Task: estimate the MACE-MPA-0 (machine-learned potential) result for Hf3Si2 (space group P4/mbm) (-3% biaxial strain in the (110) plane, other dimensions held).
Answer: strain-induced change in total energy 38.00 meV/atom and direction-averaged in-plane stress σip (positive for tension) -12.54 GPa

Q: What does PET-OMAD-S+D3(BJ) (machine-learned potential) give for ordered Ga0.75Al0.25P0.25As0.75 (space group Amm2, orthorhombic) (+1.5% equibiaxial strain in (001), other strain components zero)?
A: The strain-induced change in total energy is 4.780 meV/atom and the direction-averaged in-plane stress σip (positive for tension) is 2.295 GPa.

Task: estimate the DFT (PBEsol) result for SrBa2O3 (space group Immm, orthorhombic) (-3% axial strain in the [010] direction).
Answer: strain-induced change in total energy 7.299 meV/atom and stress along the uniaxial loading direction (positive for tension) -4.205 GPa

Task: estimate the PET-OMat-S (machine-learned potential) result for AgAlO2 (space group P63/mmc) (+2.25% shear strain between [11-20] and [0001]).
Answer: strain-induced change in total energy 0.415 meV/atom and shear stress 0.516 GPa

Task: estimate the optPBE-vdW result for Ge2SiC (space group Pmm2) (+3% biaxial strain in the (001) plane) (remark: doubtful: the k-mesh, or the interpolation on it, may be too coarse).
Answer: strain-induced change in total energy 15.94 meV/atom and direction-averaged in-plane stress σip (positive for tension) 4.992 GPa

Task: estimate the DFT (r2SCAN) result for B5N3PAs (space group Imm2, orthorhombic) (ε_biax = +1.5% in the (100) plane).
Answer: strain-induced change in total energy 6.858 meV/atom and direction-averaged in-plane stress σip (positive for tension) 8.924 GPa

Q: What does DFT (r2SCAN) give for InAlPAs (space group R3m) (+1% biaxial strain in the (0001) plane)?
A: The strain-induced change in total energy is 2.314 meV/atom and the direction-averaged in-plane stress σip (positive for tension) is 1.534 GPa.

Task: estimate the DFT (r2SCAN) result for AlB6N4P3 (space group R3m) (+1.5% biaxial strain in the (0001) plane).
Answer: strain-induced change in total energy 6.415 meV/atom and direction-averaged in-plane stress σip (positive for tension) 7.396 GPa